Calculated properties

non-crystalline InGaZnO₄, O atom (bonded to 1 In, 2 Ga and 1 Zn; 2.95 Å from the defect) at interstitial H (charge +1; as a hydroxyl; nearest metals Ga at 2.4 Å, Zn at 2.4 Å, Zn at 2.5 Å, Zn at 2.8 Å and Ga at 2.9 Å) by LAK on r2SCAN geometries (remark: such values missed their lab check; a learned potential made the glass) → quadrupole coupling C_Q of ¹⁷O 2.36 MHz